Computed values

When gaseous SiH2(NMe2) (name: (dimethylamido)dihydridosilicon) is calculated with binary-encounter-Bethe (BEB) theory on G0W0 levels//ωB97X-D3(BJ) (remark: this method missed its lab check), the peak total electron-impact ionization cross section is 12.9 Å².
We ran binary-encounter-Bethe (BEB) theory on Hartree-Fock orbitals with an ωB97M-V threshold on gaseous AlCl3(NHMe2) (name: trichloro(dimethylamine)aluminium) (remark: this method missed its lab check) and found that its peak total electron-impact ionization cross section is 19.0 Å².
We ran binary-encounter-Bethe (BEB) theory on G0W0 levels//ωB97X-D3(BJ) on gaseous Zn(SiH3) (name: (silyl)zinc) (remark: this method missed its lab check) and found that its peak total electron-impact ionization cross section is 8.68 Å².
We ran binary-encounter-Bethe (BEB) theory on G0W0 levels//ωB97X-D3(BJ) on gaseous SiCl3(dmp) (name: trichloro(3-dimethylaminopropyl)silane) (remark: this method missed its lab check) and found that its peak total electron-impact ionization cross section is 30.0 Å².